Q: What does transition-state theory on rev-vdW-DF2//r2SCAN+rVV10 give for the reaction O-H* + MoCl5 → O-MoCl4* + HCl at a full inhibitor layer of (dimethylamino)trimethylsilane (bound by SiMe3(NMe2) + H* → SiC3H9* + C2H7N; 2.7 per nm²), less one molecule per cell, on Mo native oxide, modeled as a-MoO3 with 4.1 OH/nm² (A = 1.46 nm², P = 10 Pa) (remark: not checked against measurements; from a constrained structure, not a true saddle; one patch of a glass that a learned potential made; the products lie above the transition state; with estimated vibrations)?
A: The activation energy for reaction out of the adsorbed state from the Arrhenius equation at 400 °C is 0.64 eV, the log10 of the forward rate constant from the adsorbed state (s⁻¹) at 400 °C is 8.4 and the log10 of the reactive sticking probability at 400 °C is -2.4.

Task: estimate the transition-state theory on optB88-vdW//r2SCAN+rVV10 result for the reaction NiCp2 → C10H9Ni* + H* (by C-H scission; NiCp2 = bis(cyclopentadienyl)nickel) at a full inhibitor layer of aniline (bound by aniline → C6H6N* + ½ H2; 5.4 per nm²), less one molecule per cell, on clean Cu(111) surface (A = 1.48 nm², P = 10 Pa) (remark: not checked against measurements; with estimated vibrations).
Answer: activation energy for reaction out of the adsorbed state from the Arrhenius equation at 250 °C 3.06 eV, log10 of the forward rate constant from the adsorbed state (s⁻¹) at 250 °C -16.4, log10 of the rate constant of the reverse reaction in s⁻¹ at 250 °C 7.4 and log10 of the reactive sticking probability at 250 °C -27.1

Task: estimate the transition-state theory on r2SCAN+rVV10 result for the reaction Hf(MeCp)2Me2 → C14H19Hf* + H* (by C-H scission; Hf(MeCp)2Me2 = dimethylbis(methylcyclopentadienyl)hafnium) at a full inhibitor layer of acetic acid (bound by AcOH → C2H3O2* + ½ H2; 7.4 per nm²), less one molecule per cell, on bare W(110) (1.48 nm² cell, gas at 10 Pa) (remark: not checked against measurements; its electronic state is in doubt; with estimated vibrations).
Answer: activation energy for reaction out of the adsorbed state from the Arrhenius equation at 250 °C 2.24 eV, log10 of the frequency factor for reaction of the adsorbed molecule in s⁻¹ at 250 °C 11.3 and log10 of the forward rate constant from the adsorbed state (s⁻¹) at 250 °C -10.3

Task: estimate the transition-state theory on optB88-vdW//r2SCAN+rVV10 result for the reaction Mo(NtBu)2(NMe2)* + H2 → MoH(NtBu)2* + HNMe2 on hydroxylated monoclinic ZrO2(-111), with 4.5 bridging OH per nm², carrying the product of O-H* + Mo(NtBu)2(NMe2)2 → O-Mo(NtBu)2(NMe2)* + HNMe2 (A = 1.33 nm², P = 10 Pa) (remark: not checked against measurements).
Answer: activation energy for reaction out of the adsorbed state from the Arrhenius equation at 250 °C 1.72 eV, log10 of the forward rate constant from the adsorbed state (s⁻¹) at 250 °C -5.9, log10 of the rate constant of the reverse reaction in s⁻¹ at 250 °C -1.5, Arrhenius activation energy of the gaseous product's desorption step, 250 °C 0.81 eV, log10 of the desorption rate constant of the gaseous product in s⁻¹ at 250 °C 9.8 and log10 of the reactive sticking probability at 250 °C -18.7

Q: What does transition-state theory on r2SCAN+rVV10 give for the reaction F* + HfCp(NMe2)3 → NMe2* + Hf(C5H5)F(NMe2)2 (HfCp(NMe2)3 = (cyclopentadienyl)tris(dimethylamido)hafnium) on amorphous HfO2 with a surface F density of 6.7 nm⁻² (A = 1.19 nm², P = 10 Pa) (remark: this method missed its lab check on sticking probabilities; one patch of a glass that a learned potential made; the saddle may be that of another motion; the slab has a lower form)?
A: The activation energy for reaction out of the adsorbed state from the Arrhenius equation at 250 °C is 1.07 eV, the log10 of the frequency factor for reaction of the adsorbed molecule in s⁻¹ at 250 °C is 15.0, the log10 of the forward rate constant from the adsorbed state (s⁻¹) at 250 °C is 4.7, the log10 of the rate constant of the reverse reaction in s⁻¹ at 250 °C is 8.5 and the log10 of the reactive sticking probability at 250 °C is 0.0.

Q: What does transition-state theory on optB88-vdW//r2SCAN+rVV10 give for the reaction O-H* + Si(NCO)4 → O-Si(NCO)3* + HNCO at a full inhibitor layer of (dimethylamino)trimethylsilane (bound by SiMe3(NMe2) + H* → SiC3H9* + C2H7N; 2.8 per nm²), less one molecule per cell, on amorphous SiO2 with 4.1 OH/nm² (A = 1.45 nm², P = 10 Pa) (remark: not checked against measurements; one patch of a glass that a learned potential made; the slab has a lower form; with estimated vibrations)?
A: The activation energy for reaction out of the adsorbed state from the Arrhenius equation at 250 °C is 1.52 eV, the log10 of the forward rate constant from the adsorbed state (s⁻¹) at 250 °C is -3.5, the log10 of the rate constant of the reverse reaction in s⁻¹ at 250 °C is -1.5, the log10 of the desorption rate constant of the gaseous product in s⁻¹ at 250 °C is 12.8 and the log10 of the reactive sticking probability at 250 °C is -11.7.

Task: estimate the transition-state theory on rev-vdW-DF2//r2SCAN+rVV10 result for the reaction Mo(PhEt)2 → Mo(PhEt)* + PhEt* (Mo(PhEt)2 = bis(ethylbenzene)molybdenum) on clean Co(0001) surface (A = 1.47 nm², P = 10 Pa) (remark: this method missed its lab check on sticking probabilities; from a constrained structure, not a true saddle; the adsorbed molecule has a nearly broken bond; with estimated vibrations).
Answer: activation energy for reaction out of the adsorbed state from the Arrhenius equation at 250 °C 0.12 eV and log10 of the forward rate constant from the adsorbed state (s⁻¹) at 250 °C 11.1

Q: What does transition-state theory on rev-vdW-DF2//r2SCAN+rVV10 give for the reaction [C5H7O2]* + Zr(NMe2)4 → NMe2* + [C5H7O2]Zr(NMe2)3* (Zr(NMe2)4 = tetrakis(dimethylamido)zirconium) at a full inhibitor layer of acetylacetone (enol) (bound by Hacac → C5H7O2* + ½ H2; 3.4 per nm²), less one molecule per cell, on pristine (100) surface of TiN (A = 1.78 nm², P = 10 Pa) (remark: not checked against measurements; from a constrained structure, not a true saddle; the top may be a constrained point on the way into the layer; with estimated vibrations)?
A: The activation energy for reaction out of the adsorbed state from the Arrhenius equation at 250 °C is 1.66 eV, the log10 of the forward rate constant from the adsorbed state (s⁻¹) at 250 °C is -8.5 and the log10 of the forward rate per site in s⁻¹ at 250 °C, ignoring the reverse reaction is -19.8.

Task: estimate the transition-state theory on rev-vdW-DF2//r2SCAN+rVV10 result for the reaction Cl* + RuO4 → RuO4Cl* (bound by one of its O in the place of that Cl) on β-Si3N4(0001) with 6.0 Cl and 6.0 NH per nm² (1.50 nm² cell, gas at 10 Pa) (remark: this method missed its lab check on sticking probabilities; a lower path may exist).
Answer: activation energy for reaction out of the adsorbed state from the Arrhenius equation at 250 °C 1.70 eV, log10 of the forward rate constant from the adsorbed state (s⁻¹) at 250 °C -5.0, log10 of the rate constant of the reverse reaction in s⁻¹ at 250 °C 0.3 and log10 of the forward rate per site in s⁻¹ at 250 °C, ignoring the reverse reaction -14.6

Task: estimate the transition-state theory on r2SCAN+rVV10 result for the reaction Ru(tmm)(CO)3 → Ru(tmm)(CO)2* + CO (Ru(tmm)(CO)3 = tricarbonyl(trimethylenemethane)ruthenium) on OH/H-terminated Si(100)-(2×1) (one of each per dimer, all OH on the same side of the dimer row) (A = 1.18 nm², P = 10 Pa) (remark: this method missed its lab check on sticking probabilities).
Answer: activation energy for reaction out of the adsorbed state from the Arrhenius equation at 250 °C 1.70 eV, log10 of the frequency factor for reaction of the adsorbed molecule in s⁻¹ at 250 °C 13.0, log10 of the forward rate constant from the adsorbed state (s⁻¹) at 250 °C -3.3, log10 of the rate constant of the reverse reaction in s⁻¹ at 250 °C 8.6 and log10 of the reactive sticking probability at 250 °C -16.3

Q: What does transition-state theory on optB88-vdW//r2SCAN+rVV10 give for the reaction Hf(NMe2)4 → C8H23HfN4* + H* (by C-H scission; Hf(NMe2)4 = tetrakis(dimethylamido)hafnium) at a full inhibitor layer of butylsilane (bound by SiH3(nBu) → SiC4H10* + H2; 6.3 per nm²), less one molecule per cell, on bare Ru(0001) (1.57 nm² cell, gas at 10 Pa) (remark: not checked against measurements; a surface atom is drawn up, over an unknown barrier; from a constrained structure, not a true saddle; the reference layer relaxed to a lower form; with estimated vibrations)?
A: The activation energy for reaction out of the adsorbed state from the Arrhenius equation at 250 °C is 5.57 eV, the log10 of the forward rate constant from the adsorbed state (s⁻¹) at 250 °C is -45.0 and the log10 of the reactive sticking probability at 250 °C is -57.1.

Task: estimate the transition-state theory on r2SCAN+rVV10 result for the reaction Ru(EtCp)2 → C14H17Ru* + H* (by C-H scission, on the surface's metal atoms; Ru(EtCp)2 = bis(ethylcyclopentadienyl)ruthenium) at a full inhibitor layer of (dimethylamino)trimethylsilane (bound by SiMe3(NMe2) → SiC3H9* + C2H6N*; 1.1 per nm²), less one molecule per cell, on molybdenum (110) surface with an ordered (2×1) oxygen adlayer in three-fold hollows at half-monolayer coverage (A = 1.82 nm², P = 10 Pa) (remark: not checked against measurements; with estimated vibrations).
Answer: activation energy for reaction out of the adsorbed state from the Arrhenius equation at 250 °C 0.66 eV, log10 of the frequency factor for reaction of the adsorbed molecule in s⁻¹ at 250 °C 13.5, log10 of the forward rate constant from the adsorbed state (s⁻¹) at 250 °C 7.2, log10 of the rate constant of the reverse reaction in s⁻¹ at 250 °C 5.4 and log10 of the reactive sticking probability at 250 °C -1.4

Task: estimate the transition-state theory on rev-vdW-DF2//r2SCAN+rVV10 result for the reaction O-H* + MoO2Cl2 → O-MoO2Cl* + HCl at a full inhibitor layer of aniline (bound by aniline + OH* → C6H6N* + H2O; 3.6 per nm²) on wurtzite CoO(0001) with 5.7 bridging OH per nm² (a model of cobalt's native oxide) (1.40 nm² cell, gas at 10 Pa) (remark: not checked against measurements; this method nearly closes the oxide's gap; with estimated vibrations).
Answer: activation energy for reaction out of the adsorbed state from the Arrhenius equation at 400 °C 0.74 eV, log10 of the forward rate constant from the adsorbed state (s⁻¹) at 400 °C 7.7, log10 of the rate constant of the reverse reaction in s⁻¹ at 400 °C 9.0, Arrhenius activation energy of the gaseous product's desorption step, 400 °C 0.42 eV, log10 of the desorption rate constant of the gaseous product in s⁻¹ at 400 °C 12.5 and log10 of the reactive sticking probability at 400 °C 0.0

Q: What does transition-state theory on optB88-vdW//r2SCAN+rVV10 give for the reaction Ru(tmm)(CO)3 → Ru(tmm)(CO)2* + CO* (Ru(tmm)(CO)3 = tricarbonyl(trimethylenemethane)ruthenium) at a full inhibitor layer of 3-hexyne (bound by hexyne → C6H9* + ½ H2; 3.0 per nm²) on clean Pt(111) surface (A = 1.67 nm², P = 10 Pa) (remark: not checked against measurements; a higher saddle may lie on the way; a surface atom is drawn up, over an unknown barrier; an unconfirmed saddle; the inhibitors move aside, over an unknown barrier; with estimated vibrations)?
A: The activation energy for reaction out of the adsorbed state from the Arrhenius equation at 250 °C is 2.63 eV, the log10 of the forward rate constant from the adsorbed state (s⁻¹) at 250 °C is -13.6, the log10 of the rate constant of the reverse reaction in s⁻¹ at 250 °C is 4.0 and the log10 of the forward rate per site in s⁻¹ at 250 °C, ignoring the reverse reaction is -20.6.

Task: estimate the transition-state theory on HSE06-D3(BJ)//r2SCAN+rVV10 result for the reaction Ru(C5H5)* + H2 → RuH(C5H5)* + H* (with that H on an atom that held the fragment) on a-Al2O3 with 7.2 OH nm⁻², bearing O-Ru(C5H5)* from O-H* + RuCp2 → O-Ru(C5H5)* + CpH (A = 1.11 nm², P = 10 Pa) (remark: not checked against measurements; a bond of the adsorbed molecule is much longer than in the gas; one patch of a glass that a learned potential made; the slab has a lower form).
Answer: activation energy for reaction out of the adsorbed state from the Arrhenius equation at 250 °C 0.94 eV, log10 of the forward rate constant from the adsorbed state (s⁻¹) at 250 °C 4.1 and log10 of the forward rate per site in s⁻¹ at 250 °C, ignoring the reverse reaction -5.5